{"formula": "In2Te2S", "sg": "Imm2", "case": "at 300 K", "xc": "r²SCAN+rVV10", "lattice thermal conductivity [W/(m K)]": 2.9, "isotopically pure lattice thermal conductivity [W/(m K)]": 3.0, "lattice thermal conductivity in 100 nm grains [W/(m K)]": 2.0, "lattice thermal diffusivity [mm²/s]": 2.4, "isochoric heat capacity [MJ/(m³ K)]": 1.21, "heat capacity weighted anharmonic linewidth percent of frequency": 1.9}
{"formula": "Ta2Se", "sg": "#129", "case": "at a temperature of 600 K", "xc": "r²SCAN+rVV10", "remark": "metallic, and in good metals electrons carry most of the heat; by r2SCAN, their part is 5.2 W/(m K) at 300 K; the lattice part leaves out scattering by electrons, so may be too high", "lattice thermal conductivity [W/(m K)]": 5.6, "isotopically pure lattice thermal conductivity [W/(m K)]": 5.6, "lattice thermal conductivity in 100 nm grains [W/(m K)]": 4.4, "lattice thermal diffusivity [mm²/s]": 2.6, "isochoric heat capacity [MJ/(m³ K)]": 2.17, "heat capacity weighted anharmonic linewidth percent of frequency": 1.4}